Computed values

cubic Ni13Fe3 (Im-3m, no. 229) by r²SCAN → average energy of a set of vacancies 1.31 eV
tetragonal IrNi2 (I4/mmm, no. 139) by r²SCAN → average energy of a set of vacancies 1.57 eV
orthorhombic Ti2Si3 (Fmmm, no. 69) by r²SCAN → average energy of a set of vacancies 1.38 eV
RuCuBe2 (P4/mmm) by r²SCAN → average energy of a set of vacancies 1.80 eV
rhombohedral Al3CuTi2 (R-3m, no. 166) by r²SCAN → average energy of a set of vacancies 2.00 eV
tetragonal ZnPt3La2Si4 (P-4m2, no. 115) by r²SCAN → average energy of a set of vacancies 1.49 eV
orthorhombic CuSb (Pmma, no. 51) by r2SCAN+rVV10 → average energy of a set of vacancies 0.61 eV
orthorhombic Al4Co (Imma, no. 74) by r²SCAN → average energy of a set of vacancies 1.44 eV
tetragonal OsNb2 (P42/mnm, no. 136) by r²SCAN → average energy of a set of vacancies 2.91 eV
hexagonal Sn5GaMn6Zr (P-6m2, no. 187) by r²SCAN → average energy of a set of vacancies 1.08 eV
orthorhombic Ag9Mg3La2 (C222, no. 21) by r²SCAN → average energy of a set of vacancies 1.01 eV
orthorhombic Ir5Fe (Cmmm, no. 65) by r²SCAN → average energy of a set of vacancies 1.84 eV
hexagonal BeNi3Ti2 (P63/mmc, no. 194) by r²SCAN → average energy of a set of vacancies 1.72 eV
UGaGe2 (P4/mmm) by r²SCAN → average energy of a set of vacancies 1.09 eV
hexagonal Ni3MgSi2 (P63/mmc, no. 194) by r²SCAN → average energy of a set of vacancies 0.97 eV
ZrMn6GaGe5 (P-6m2) by r²SCAN → average energy of a set of vacancies 1.94 eV